DFT results

[PBEsol ΔSCF on HSE06 geometries] (001)Si/Al₂O₃ structure, O atom (bonded to 3 Al at 1.77 to 1.97 Å; 2.3 Å from the defect's centre; 5.2 Å into the amorphous Al2O3 from the interface) at an O vacancy (charge +2; 6.7 Å into the amorphous Al2O3 from the interface) in a stack (remark: atoms' shifts narrowly missed their lab check; one small model of the interface; includes a wider rearrangement of the stack; atoms move off their sites): ΔEB(O 1s) referenced to the average line position inside the a-Al₂O₃ layer without the defect = 0.06 eV, initial-state part of ΔEB(O 1s) w.r.t. the mean EB of interior sites in amorphous Al₂O₃ with the defect absent = 0.16 eV, final-state shift ΔEFS(O 1s) vs. the mean line inside a-Al₂O₃ without the defect = -0.10 eV
[r2SCAN ΔSCF] Hf1 O4 Zr1 [#7], lanthanum–yttrium defect pair (LaHf–YZr), polar orthorhombic phase, Hf and Zr in alternate (001) planes, charge 0, atom: O with 1 Zr at 2.07 Å, 1 Hf at 2.15 Å, 1 La at 2.27 Å and 1 Y at 2.30 Å, 2.3 Å from the defect (remark: such values missed their lab check): oxygen 1s core-electron binding energy minus its value at the same site in the defect-free lattice = -0.41 eV, O 1s core-level binding energy shift relative to the average over O sites in the perfect crystal = -0.19 eV, O 1s BE shift due to initial-state effects, relative to the same lattice site in the pristine bulk = -0.44 eV, screening contribution to the O 1s binding-energy shift with respect to the corresponding site in the pristine crystal = 0.03 eV
[r2SCAN ΔSCF] amorphous indium gallium zinc oxide with an atomic ratio of In:Ga:Zn = 1:3:6, O atom (neighbours Zn at 1.90 Å (which has 4 O), Zn at 1.97 Å (4 O), In at 2.11 Å (6 O)), defect-free, melt-quenched sample 8 (remark: not checked against measurements; a learned potential made the glass): O 1s XPS binding energy shift vs. the mean over O atoms in the defect-free film = -1.02 eV
[r2SCAN ΔSCF] alpha-Al₂O₃, carbon–zinc defect pair (CO–ZnAl), charge +1, atom: O with 1 C at 1.57 Å, 2 Al at 1.84 to 1.94 Å and 1 Zn at 2.23 Å, 1.6 Å from the defect (remark: such values missed their lab check): O 1s core-level shift (CLS) referenced to the ideal bulk crystal = 1.33 eV, initial-state O 1s binding-energy shift with respect to the pristine crystal = 1.87 eV, ΔEB(O 1s) due to final-state effects (vs. the pristine host) = -0.54 eV
[HSE06 ΔSCF on r2SCAN geometries] monoclinic ZrO₂ [#14], germanium–lanthanum defect pair (GeZr–LaZr), charge -1, atom: O with 3 Zr at 2.03 to 2.10 Å, 3.0 Å from the defect (remark: such values missed their lab check): oxygen 1s core-electron binding energy minus its value at the same site in the defect-free lattice = -0.95 eV, O 1s core-level binding energy shift relative to the average over O sites in the perfect crystal = -0.70 eV
[HSE06 ΔSCF on r2SCAN+rVV10 geometries] hydroxylated hexagonal La₂O₃(0001) surface at a coverage of 10.0 OH nm⁻², O atom (in C7H12HfNO; bonded to H and Hf, and to La of the surface; accepting an H bond from O) of the adsorbed product of the step O-Hf(C5H5)(NMe2)2* + H2O → O-Hf(C5H5)(NMe2)(OH)* + HNMe2 (earlier: HfCp(NMe2)3 binds at O-H and loses NMe2 as HNMe2), adsorbed at an areal density of 0.83/nm² (remark: not checked against measurements; one of several forms of this termination; the surface is metastable, as it has a lower form; the product may have lower forms; a little less sure, as it converged slowly): O 1s binding energy shift relative to O bonded to 2 H in gas-phase H₂O = -4.91 eV
[HSE06 ΔSCF on r2SCAN geometries] amorphous indium zinc oxide with an atomic In:Zn ratio of 5:1, O atom (neighbours Zn at 1.95 Å (which has 3 O), In at 2.08 Å (5 O), In at 2.11 Å (6 O), In at 2.34 Å (6 O); 2.98 Å from the defect) at interstitial H (charge -1; as H on metal; nearest metals Zn at 1.7 Å, In at 2.2 Å, In at 2.4 Å, Zn at 3.1 Å and In at 3.1 Å) (remark: not checked against measurements; a learned potential made the glass; usually not the lowest form at this charge; includes a lasting rearrangement of the glass; without the cell's charged background, about 0.2 eV higher per unit of positive charge): O 1s XPS binding energy shift vs. the mean over O atoms in the defect-free film = 0.42 eV
[PBEsol ΔSCF on r2SCAN geometries] monoclinic HfO₂ [#14], sulfur–scandium defect pair (SO–ScHf), charge +3, on the O site with 3 Hf at 2.04 to 2.14 Å, atom: O with 1 S at 1.64 Å, 2 Hf at 2.15 to 2.32 Å and 1 Sc at 2.39 Å, 1.6 Å from the defect (remark: such values missed their lab check): oxygen 1s core-electron binding energy minus its value at the same site in the defect-free lattice = 2.39 eV, O 1s core-level binding energy shift relative to the average over O sites in the perfect crystal = 2.15 eV
[r2SCAN ΔSCF] amorphous indium gallium zinc oxide with an atomic ratio of In:Ga:Zn = 3:1:1, O atom (of a hydroxyl; neighbours Zn at 1.91 Å (which has 5 O), In at 2.15 Å (6 O), In at 2.59 Å (6 O); H at 0.999 Å; 1.0 Å from the defect) at interstitial H (charge -1; as a hydroxyl; nearest metals Zn at 2.3 Å, In at 2.4 Å, In at 2.5 Å, In at 3.0 Å and In at 3.2 Å) (remark: a learned potential made the glass; it may ionize in a larger cell; metals trap two of the electrons, and in HSE06 such forms are almost never as stable as charge +1; without the cell's charged background, about 0.2 eV higher per unit of positive charge): O 1s XPS binding energy shift vs. the mean over O atoms in the defect-free film = 0.77 eV
[PBEsol ΔSCF on HSE06 geometries] HfO₂ on InGa₃Zn₂O₈ (both amorphous), O atom (bonded to 3 Hf at 2.09 to 2.34 Å and 1 In at 2.38 Å; 2.5 Å from the defect's centre; 0.5 Å into the amorphous HfO2 from the interface) at an O vacancy (charge +2; 2.0 Å into the amorphous HfO2 from the interface) in a stack (remark: atoms' shifts narrowly missed their lab check; one small model of the interface): O 1s core-level shift (CLS) referenced to the same atom in the defect-free cell = 0.65 eV, ΔEB^initial(O 1s) vs. the same atom without the defect = 0.68 eV, contribution of final-state screening to the oxygen 1s XPS shift compared with the same atom without the defect = -0.03 eV
[PBEsol ΔSCF on HSE06 geometries] 4H-SiC(1-100)/SiO₂ interface structure, O atom (bonded to 1 C at 1.56 Å and 2 Si at 1.71 to 1.76 Å; 1.8 Å from the defect's centre; 0.8 Å into the amorphous SiO2 from the interface) at a Si dangling bond (backed by three C) (charge +1; 0.6 Å into the 4H-SiC from the interface) in a stack (remark: atoms' shifts narrowly missed their lab check; one small model of the interface): O 1s core-level shift (CLS) referenced to the same atom in the defect-free cell = 2.32 eV, ΔEB^initial(O 1s) vs. the same atom without the defect = 2.81 eV, contribution of final-state screening to the oxygen 1s XPS shift compared with the same atom without the defect = -0.49 eV
[HSE06 ΔSCF on r2SCAN geometries] amorphous In-Ga oxide (In:Ga = 1:1), O atom (neighbours Ga at 1.82 Å (which has 4 O), Ga at 1.84 Å (4 O), In at 2.24 Å (6 O); 1.98 Å from the defect) at an O vacancy (charge +2; the missing O was bonded to 1 In and 2 Ga; nearest metals Ga at 2.2 Å, Ga at 2.3 Å, In at 2.5 Å, Ga at 2.8 Å and Ga at 3.6 Å) (remark: not checked against measurements; a learned potential made the glass; without the cell's charged background, about 0.2 eV higher per unit of positive charge): O 1s XPS binding energy shift vs. the mean over O atoms in the defect-free film = 1.28 eV
[HSE06 ΔSCF] model 3 of the SiO₂/Si(001) interface, O atom (bonded to 2 Si at 1.64 Å with an angle of 129°; 2.5 Å from the defect's centre; 1.8 Å into the Si from the interface) at a regular Si-Si bond with added NH (charge 0; 1.2 Å into the Si from the interface) in a stack (remark: atoms' shifts narrowly missed their lab check; one small model of the interface): O 1s core-level shift (CLS) referenced to the same atom in the defect-free cell = 0.13 eV
[r2SCAN ΔSCF on r2SCAN+rVV10 geometries] bare Ti(0001), O atom (in OH; bonded to H, and to 3 Ti of the surface) of the adsorbed product of the step H2O → OH* + H* (H2O dissociates at a bond to H), coverage 0.84 per nm² (remark: not checked against measurements; the product may have lower forms): shift in O 1s core ionisation energy (binding energy plus adsorbate-free surface work function) relative to oxygen attached to 2 H in H₂O gas = -2.51 eV, oxygen 1s chemical shift (initial-state part, relative to oxygen bonded to 2 H in H₂O vapour, after adding the work function of the surface without adsorbates) = 2.20 eV, final-state (FS) term of the O 1s CLS (ref. O bound to 2 H in H₂O gas, adsorbate-free surface WF added) = -4.71 eV
[PBEsol ΔSCF on r2SCAN geometries] o-phase Hf₀.₅Zr₀.₅O₂ MIM stack (TiN(111) electrodes, O excess of 5.6 atoms nm⁻²), O atom (bonded to 1 Ti at 1.92 Å and 2 Zr at 2.00 to 2.06 Å; 2.5 Å from the defect's centre; 1.9 Å into the orthorhombic Hf0.5Zr0.5O2 from the electrode's outer plane that the polarization points away from) at interstitial N (1.4 Å outside the electrode's outer plane that the polarization points away from) in a stack (remark: atoms' shifts narrowly missed their lab check; one small model of the interface; the oxide has a head-to-head domain wall; includes a wider rearrangement of the stack; atoms move off their sites): O 1s core-level shift (CLS) referenced to the same atom in the defect-free cell = -1.26 eV, ΔEB^initial(O 1s) vs. the same atom without the defect = -1.50 eV, contribution of final-state screening to the oxygen 1s XPS shift compared with the same atom without the defect = 0.24 eV
[HSE06 ΔSCF] monoclinic HfO₂(001) slab supported on non-crystalline SiO₂, O atom (bonded to 1 Si at 1.62 Å and 2 Hf at 2.19 to 2.23 Å; 2.3 Å from the defect's centre; at the interface) at an O vacancy (charge +1; spin moment 1 μB; 0.7 Å into the monoclinic HfO2 from the interface) in a stack (remark: atoms' shifts narrowly missed their lab check; one small model of the interface; the mean of any spin-split line): O 1s core-level shift (CLS) referenced to the same atom in the defect-free cell = 0.83 eV
[HSE06 ΔSCF] SiO₂ on InGaZnO₄ (both amorphous), O atom (bonded to 3 Si at 1.74 to 1.77 Å; 4.5 Å from the defect's centre; 5.7 Å into the amorphous SiO2 from the interface) at an O vacancy (charge +2; 3.2 Å into the amorphous SiO2 from the interface) in a stack (remark: atoms' shifts narrowly missed their lab check; one small model of the interface; includes a wider rearrangement of the stack; atoms move off their sites; not converged with the cell's size): O 1s core-level shift (CLS) referenced to the same atom in the defect-free cell = 3.25 eV
[LAK ΔSCF on r2SCAN geometries] amorphous indium gallium zinc oxide with an atomic ratio of In:Ga:Zn = 10:1:1, O atom (of a hydroxyl; neighbours In at 2.12 Å (which has 5 O), Zn at 2.17 Å (4 O), In at 2.35 Å (6 O); H at 0.987 Å; 0.99 Å from the defect) at interstitial H (charge -1; as a hydroxyl; nearest metals In at 2.3 Å, Zn at 2.4 Å, In at 2.5 Å, In at 2.7 Å and In at 2.9 Å) (remark: a learned potential made the glass; it may ionize in a larger cell; metals trap two of the electrons, and in HSE06 such forms are almost never as stable as charge +1; includes a lasting rearrangement of the glass; without the cell's charged background, about 0.2 eV higher per unit of positive charge): O 1s XPS binding energy shift vs. the mean over O atoms in the defect-free film = 1.55 eV
[RPBE ΔSCF on r2SCAN+rVV10 geometries] bare Pt(111) surface, O atom (bonded to C, and to Pt of the surface; accepting an H bond from O) of intact adsorbed hexafluoroacetylacetone (enol), adsorbed at an areal density of 0.94/nm² (remark: not checked against measurements): core-level O 1s binding-energy shift (relative to O bonded to C in gaseous Hhfac, after adding the adsorbate-free surface's work function) = -2.90 eV
[LAK ΔSCF on r2SCAN geometries] amorphous indium gallium oxide with an atomic In:Ga ratio of 1:2, O atom (neighbours Ga at 1.85 Å (which has 4 O), Ga at 1.86 Å (4 O), In at 2.11 Å (5 O)), defect-free, melt-quenched sample 8 (remark: not checked against measurements; a learned potential made the glass): O 1s XPS binding energy shift vs. the mean over O atoms in the defect-free film = 0.39 eV
[r2SCAN ΔSCF on r2SCAN+rVV10 geometries] clean rutile TiO₂(110), O atom (in CHO2; bonded to C, and to Ti of the surface; one of 2 alike) of reacted HCOOH (split into CHO2 (on Ti) and H (on O)), adsorbed at an areal density of 0.87/nm² (remark: not checked against measurements; other products may be lower): chemical shift ΔEb of the oxygen 1s binding energy relative to oxygen bonded to carbon in HCOOH vapour = -0.79 eV, initial-state component of the O 1s binding energy shift with respect to O bound to C in gaseous HCOOH = 1.66 eV, electronic relaxation part of the oxygen 1s XPS shift, referenced to O attached to C in HCOOH vapour = -2.45 eV
[r2SCAN ΔSCF] amorphous Ga₂O₃, O atom (neighbours Ga at 1.87 Å (which has 4 O), Ga at 1.88 Å (4 O), Ga at 1.91 Å (4 O); 2.2 Å from the defect) at an O vacancy holding one H (charge +1; as H on metal; the missing O was bonded to 3 Ga; nearest metals Ga at 2.0 Å, Ga at 2.0 Å, Ga at 2.2 Å, Ga at 3.1 Å and Ga at 3.3 Å) (remark: not checked against measurements; a learned potential made the glass; without the cell's charged background, about 0.2 eV higher per unit of positive charge): O 1s XPS binding energy shift vs. the mean over O atoms in the defect-free film = 0.85 eV
[r2SCAN ΔSCF] amorphous In-Zn oxide (In:Zn = 1:2), O atom (neighbours Zn at 1.95 Å (which has 4 O), In at 2.06 Å (5 O), In at 2.13 Å (4 O); 2.65 Å from the defect) at an O vacancy holding two H (charge 0; as two H on metals; the missing O was bonded to 2 In and 2 Zn; nearest metals Zn at 1.9 Å, In at 2.4 Å, Zn at 2.6 Å, In at 2.8 Å and Zn at 3.0 Å) (remark: not checked against measurements; a learned potential made the glass): O 1s XPS binding energy shift vs. the mean over O atoms in the defect-free film = -0.66 eV
[LAK ΔSCF on r2SCAN geometries] m-HfO₂(010) with TiN(001) top and bottom electrodes, O atom (bonded to 1 Si at 1.61 Å and 1 Hf at 2.00 Å with an angle of 141°; bonded to the added Si; 4.1 Å into the monoclinic HfO2(010) from the electrode's outer plane) at Si on Hf's site (3.1 Å into the monoclinic HfO2(010) from the electrode's outer plane) in a stack (remark: atoms' shifts narrowly missed their lab check; one small model of the interface; the stack has a lower, rebuilt form; includes a wider rearrangement of the stack; the shift's zero is unsure by a few tenths of an eV): O 1s core-level shift relative to the mean binding energy 3 to 5.5 Å from the metal in defect-free monoclinic HfO₂(010) = 0.89 eV
[LAK ΔSCF on r2SCAN geometries] amorphous gallium zinc oxide with an atomic Ga:Zn ratio of 1:5, O atom (neighbours Zn at 1.87 Å (which has 3 O), Zn at 1.93 Å (4 O), Zn at 1.98 Å (4 O), Zn at 2.29 Å (4 O); 2.61 Å from the defect) at interstitial H (charge -1; as H on metal; nearest metals Zn at 1.7 Å, Zn at 1.7 Å, Ga at 2.9 Å, Zn at 3.2 Å and Zn at 3.2 Å) (remark: not checked against measurements; a learned potential made the glass; usually not the lowest form at this charge; without the cell's charged background, about 0.2 eV higher per unit of positive charge): O 1s XPS binding energy shift vs. the mean over O atoms in the defect-free film = -0.34 eV
[RPBE ΔSCF on r2SCAN+rVV10 geometries] bare Ir(111) surface, O atom (bonded to C and Ti) of intact adsorbed Ti(OMe)4, adsorbed at an areal density of 0.98/nm² (remark: not checked against measurements): core-level O 1s binding-energy shift (relative to O bonded to C and Ti in gaseous Ti(OMe)4, after adding the adsorbate-free surface's work function) = -0.55 eV
[r2SCAN ΔSCF] amorphous indium gallium zinc oxide with an atomic ratio of In:Ga:Zn = 3:2:1, O atom (of a hydroxyl; neighbours In at 2.26 Å (which has 6 O), In at 2.28 Å (7 O), In at 2.39 Å (6 O), In at 2.54 Å (6 O); H at 0.981 Å; 0.98 Å from the defect) at interstitial H (charge +1; as a hydroxyl; nearest metals In at 2.6 Å, In at 2.7 Å, In at 2.7 Å, Ga at 2.8 Å and In at 3.0 Å) (remark: a learned potential made the glass; without the cell's charged background, about 0.2 eV higher per unit of positive charge): O 1s XPS binding energy shift vs. the mean over O atoms in the defect-free film = 1.21 eV
[r2SCAN ΔSCF on HSE06+D3(BJ) geometries] amorphous HfO₂ on single-layer WSe₂, O atom (bonded to 1 H at 0.97 Å and 2 Hf at 2.11 to 2.16 Å; bonded to the added H; 0.8 Å into the amorphous HfO2 from the interface) at a Se vacancy with added 2 H (charge +2; 1.3 Å into the monolayer WSe2 from the interface) in a stack (remark: atoms' shifts narrowly missed their lab check; one small model of the interface): O 1s core-level shift (CLS) referenced to the same atom in the defect-free cell = 2.52 eV
[r2SCAN ΔSCF] amorphous indium gallium oxide with an atomic In:Ga ratio of 1:5, O atom (neighbours Ga at 1.88 Å (which has 3 O), Ga at 1.92 Å (5 O), Ga at 1.93 Å (5 O); 2.91 Å from the defect) at an O vacancy with one H 2.8 Å away (charge -1; as H on metal; the missing O was bonded to 3 Ga; the metals nearest to the vacant site are Ga at 1.5 Å, Ga at 1.7 Å, Ga at 2.2 Å, Ga at 3.2 Å and Ga at 3.3 Å) (remark: not checked against measurements; a learned potential made the glass; metals trap two of the electrons, and in HSE06 such forms are almost never as stable as charge +1; without the cell's charged background, about 0.2 eV higher per unit of positive charge): O 1s XPS binding energy shift vs. the mean over O atoms in the defect-free film = -0.65 eV
[PBEsol ΔSCF on HSE06 geometries] (001)Ge/HfO₂ structure, O atom (bonded to 2 Hf at 1.94 to 1.98 Å with an angle of 165°; 3.3 Å from the defect's centre; 2.3 Å into the amorphous HfO2 from the interface) at a Ge dangling bond (backed by two Ge and one O) with added F (charge 0; 0.2 Å into the amorphous HfO2 from the interface) in a stack (remark: atoms' shifts narrowly missed their lab check; one small model of the interface): ΔEB(O 1s) referenced to the average line position inside the a-HfO₂ layer without the defect = -0.89 eV, initial-state part of ΔEB(O 1s) w.r.t. the mean EB of interior sites in amorphous HfO₂ with the defect absent = -0.78 eV, final-state shift ΔEFS(O 1s) vs. the mean line inside a-HfO₂ without the defect = -0.11 eV
[HSE06 ΔSCF] (001)Si/HfO₂ structure, O atom (bonded to 2 Hf at 1.94 to 1.97 Å with an angle of 136°; 2.4 Å from the defect's centre; 7.0 Å into the amorphous HfO2 from the interface) at an O vacancy (charge 0; 5.3 Å into the amorphous HfO2 from the interface) in a stack (remark: atoms' shifts narrowly missed their lab check; one small model of the interface): O 1s core-level shift (CLS) referenced to the same atom in the defect-free cell = -0.23 eV
[PBEsol ΔSCF on r2SCAN+rVV10 geometries] amorphous SiO2 with 4.1 OH per nm², O atom (bonded to H, and to Si of the surface; donating an H bond to O) of intact adsorbed OH, coverage 0.69 per nm² (remark: not checked against measurements; one small patch, and a learned potential made the glass; the surface is metastable, as it has a lower form; a bond of the surface opens): O 1s binding energy shift relative to O bonded to 2 H in gas-phase H₂O = -2.15 eV